{"formula": "monoclinic Ba2ReH7", "sg": "Cm", "xc": "r²SCAN", "softest optical mode frequency at q = 0 (negative if unstable) [cm^-1]": 33.69}
{"formula": "orthorhombic Ag4Al3", "sg": "Immm", "case": "(001) biaxial strain, ε = -2%", "xc": "BEEF-vdW", "electronic density of states near the Fermi level (within about 0.2 eV) [states/eV per atom]": 0.272, "total energy per atom referenced to zero strain [meV atom⁻¹]": 5.470, "average of the two in-plane principal stresses (tension taken as positive) [GPa]": -2.556}
{"formula": "orthorhombic ordered GaP0.8As0.2", "sg": "Imm2", "xc": "PBEsol+D3(BJ)", "remark": "doubtful", "electron band mass [mₑ]": 0.34}
{"formula": "tetragonal BeAg2TiS4", "sg": "I-42m", "xc": "PBEsol", "remark": "without LO-TO splitting", "ω_max(Γ) [cm^-1]": 478}
{"formula": "HfTaIn4", "sg": "P4/mmm", "case": "+1% biaxial strain in the (001) plane", "xc": "rev-vdW-DF2", "atomic volume [Å³/atom]": 22.9}
{"formula": "arsenopyrite-type iridium pernitride", "case": "under uniaxial strain of +1.2% in the [010] direction", "xc": "PBEsol", "remark": "without LO-TO splitting", "ω_max(Γ) [cm^-1]": 877}
{"formula": "rhombohedral CdS (cadmium(II) sulfide)", "sg": "R3m", "case": "(0001) biaxial strain, ε = +0.75%", "xc": "r²SCAN", "total energy per atom referenced to zero strain [meV atom⁻¹]": 0.845, "average of the two in-plane principal stresses (tension taken as positive) [GPa]": 0.706}
{"formula": "InGa3Te2S2", "sg": "P3m1", "case": "at 6 GPa", "xc": "PBE0-1/3", "calculated energy gap [eV]": 1.68}
{"formula": "tetragonal Ca2LaSc", "sg": "P4mm", "xc": "PBEsol", "bulk elastic modulus [GPa]": 25}
{"formula": "rhombohedral Pb3Te4", "sg": "R-3m", "xc": "LDA", "remark": "without LO-TO splitting", "ω_max(Γ) [cm^-1]": 123}
{"formula": "ZrFe4Au", "sg": "F-43m", "xc": "PBEsol", "electronic density of states near the Fermi level (within about 0.2 eV) [states/eV per atom]": 1.041, "spin polarization around the Fermi energy [%]": -47.43, "maximum spin magnetic moment on a single atom [μB]": 1.987}
{"formula": "trigonal Ge6SiC", "sg": "P3m1", "case": "(0001) biaxial strain, ε = +1.5%", "xc": "r²SCAN", "remark": "without LO-TO splitting", "ω_max(Γ) [cm^-1]": 643}
{"formula": "TlTaF6", "sg": "R-3", "xc": "r²SCAN", "remark": "without LO-TO splitting", "ω_max(Γ) [cm^-1]": 690}
{"formula": "orthorhombic Nb2CoNi3Si4", "sg": "C222", "xc": "rMS-RPBEl", "magnetization M [μB/atom]": 0.12}
{"formula": "cubic Mn3Rh", "sg": "Pm-3m", "case": "(001) biaxial strain, ε∥ = +2.25%, ε⊥ = 0", "xc": "r²SCAN", "calculated energy gap [eV]": 0.00}
{"formula": "ScCuSSe", "sg": "P3m1", "case": "on the lattice of LuCuSSe", "xc": "PBEsol", "calculated direct gap Eg,dir [eV]": 1.193}
{"formula": "monoclinic BiSbTe3", "sg": "Cm", "xc": "MGGAC", "hole effective mass (harmonic mean over directions) [mₑ]": 0.210, "lab value": "BiSbTe3 (R-3m): hole mass = 0.14 m_e (single crystal, cyclotron mass, field normal to sample surface, p-type metallic sample, Shubnikov-de Haas oscillations)"}
{"formula": "Sc2Nb2SnGe", "sg": "Imma", "xc": "PET-OMAD-S (machine-learned potential)", "atomic volume [Å³/atom]": 19.8}
{"formula": "rhombohedral In4Al3P7", "sg": "R3m", "xc": "SOGGA11", "atomic volume [Å³/atom]": 23.6}
{"formula": "rhombohedral Ca2Pd3Si", "sg": "R-3m", "case": "(11-20) biaxial strain, ε = -1%", "xc": "r²SCAN", "cell parameter a [Å]": 5.570, "c-axis lattice parameter [Å]": 11.92, "crystal density [g/cm3]": 6.593, "mean NN distance [Å]": 2.677, "shortest bond length from Ca to its first coordination sphere [Å]": 2.916, "longest center-to-vertex distance in the Ca coordination polyhedron [Å]": 3.364}
{"formula": "MnCo7", "sg": "Fm-3m", "xc": "HSE06", "ΔEf [eV/atom]": -0.20}
{"formula": "trigonal Nb2W3Mo4", "sg": "P-3m1", "case": "(0001) biaxial strain, ε = -1%", "xc": "PET-MAD-S 1.6 (machine-learned potential)", "remark": "without LO-TO splitting", "ω_max(Γ) [cm^-1]": 224}
{"formula": "K2RbBiF6", "sg": "R3", "case": "+1% biaxial strain in the (11-20) plane", "xc": "r²SCAN", "ε(0)": 5.9}
{"formula": "rhombohedral BaCuZnGa", "sg": "R3m", "xc": "r²SCAN", "ΔEf [eV/atom]": -0.28}
{"formula": "LaPtAsO6", "sg": "P312", "xc": "HSE06", "calculated direct gap Eg,dir [eV]": 4.330}
{"formula": "tetragonal ordered Ga0.8Al0.2N", "sg": "I-4", "xc": "PBEsol", "directionally averaged long-wavelength refractive index": 2.373, "extraordinary minus ordinary refractive index": 0.000}
{"formula": "trigonal LiSrZnF6", "sg": "P312", "case": "(0001) biaxial strain, ε = +1.5%", "xc": "HISS", "atomic volume [Å³/atom]": 13.6}
{"formula": "orthorhombic Cd2HgS2Se", "sg": "Imm2", "xc": "PBEsol", "ΔEf [eV/atom]": -0.48}
{"formula": "Ba2ZnGe", "sg": "Amm2", "case": "on the lattice of Ba2SnGe", "xc": "LDA", "electronic density of states near the Fermi level (within about 0.2 eV) [states/eV per atom]": 0.924, "mean Fermi velocity ⟨vF⟩ [10⁵ m/s]": 2.071}
{"formula": "BaFe2C2", "sg": "I4/mmm", "case": "+3% biaxial strain in the (001) plane", "xc": "MACE-MPA-0 (machine-learned potential)", "atomic volume [Å³/atom]": 15.0}
{"formula": "orthorhombic Ti2NbN3", "sg": "Immm", "xc": "PET-OMat-S (machine-learned potential)", "atomic volume [Å³/atom]": 10.1}
{"formula": "tetragonal Ta2Pt", "sg": "I4/mcm", "xc": "PBEsol", "bulk resistivity × MFP, basal plane [10⁻¹⁶ Ω m²]": 16.53, "ρλ along the c-axis [10⁻¹⁶ Ω m²]": 12.48, "νH": 0.308, "longitudinal sound velocity vl (polycrystalline) [km s⁻¹]": 4.750, "vt (polycrystal) [km s⁻¹]": 2.502, "θD from the mean sound velocity [K]": 322.0}